First-principles data

HSE06 predicts that Al$_2$BeSiN$_4$ in #7 has a calculated least direct gap of 6.55 eV, a density of 3.28 g/cm³ and an energy above competing phases of 19 meV/atom.
r2SCAN+DMFT at 600 K with a fixed double counting, paramagnetic predicts that VPdSi in Pnma (double counting: fixed, bands: r2scan, kelvin: 600) has a paramagnet's gap by DMFT of 0.0 eV.
r²SCAN predicts that ScHfSi in Fmmm has a net moment of 0.0 μB per atom.
r²SCAN predicts that Au$_6$AgBa$_2$ in #157 has a volume of 25 Å³ per atom.
r2SCAN+U predicts that Mo$_2$O$_3$ in #60 has an energy of formation of -1.9 eV per atom.
r²SCAN predicts that SnCuCl$_3$ in #161 has a net moment of 0.0 μB per atom.
r2SCAN+U gives PdCu$_7$O$_6$ in #12 a bulk modulus of 139 GPa.
r2SCAN+rVV10 predicts that Fe2NiPdAl4 in P4/mmm has a volume of 13 Å³ per atom.
r2SCAN+U gives TiSbO$_2$ in #15 a density of 5.08 g/cm³, an energy above competing phases of 54 meV/atom and a states at Fermi level of 0.01 per eV per atom.
r²SCAN gives MnW$_6$Nb$_2$ in #164 a density of 15.58 g/cm³, an energy above competing phases of 131 meV/atom, a cohesive energy of 7.02 eV/atom and a states at Fermi level of 0.65 per eV per atom.
r2SCAN+U gives Fe3V2O8 in P-1 a volume of 10 Å³ per atom.
HSE06+D3 gives Au2O3Se3S in P1 a net moment of 0.0 μB per atom.
r2SCAN+U+rVV10 gives TiCrF8 in No. 2 a volume of 13 Å³ per atom.
PET-MAD, harmonic, on a structure that the potential relaxed and DFT didn't predicts that InNiGe in #129 has a lowest optical phonon at Γ (negative if imaginary) by a learned potential of 91 cm⁻¹, a highest phonon at Γ without the LO shift by a learned potential of 221 cm⁻¹, a lowest phonon among the waves that double the cell (negative if imaginary) by a learned potential of 53 cm⁻¹, a most imaginary phonon (negative, or 0 if there is none) by a learned potential of 0 cm⁻¹, a top of the phonon spectrum by a learned potential of 236 cm⁻¹ and a mean phonon frequency by a learned potential of 148 cm⁻¹.
r²SCAN predicts that PdNi$_3$O$_4$ in #65 has a density of 7.45 g/cm³, an energy above competing phases of 160 meV/atom and a cohesive energy of 4.55 eV/atom.
r²SCAN gives WTiC$_2$ in #194 a volume of 10 Å³ per atom.
r²SCAN gives ScZnO in #148 a volume of 14 Å³ per atom.
r²SCAN predicts that Al$_2$Ga$_5$Mn$_9$ in #123 has a density of 6.65 g/cm³, an energy above competing phases of 9 meV/atom, a cohesive energy of 3.39 eV/atom and a states at Fermi level of 0.49 per eV per atom.
r²SCAN predicts that a (11$\bar{2}$1)-oriented Be$_7$BO$_7$N surface in #156 (remark: may be polar) has a surface energy of 1.9 J/m².
r2SCAN+U gives VAlO$_3$ in #2 a net moment of 0.0 μB per atom.
r²SCAN predicts that ZrLa$_2$O$_5$ in #62 has a volume of 17 Å³ per atom.
r²SCAN gives Mg2CoO4 in Fd-3m a bulk modulus of 163 GPa.
r²SCAN predicts that Ti3Mn3SnGe2 in P-62m has a density of 6.43 g/cm³, a cohesive energy of 4.30 eV/atom and a states at Fermi level of 0.305 per eV per atom.
r²SCAN gives ZnGeF$_4$ in #14 a calculated least direct gap of 4.75 eV.